formula	symmetry	method	bulk elastic modulus [GPa]
Mg2PN3	Cmc21	r²SCAN+rVV10	164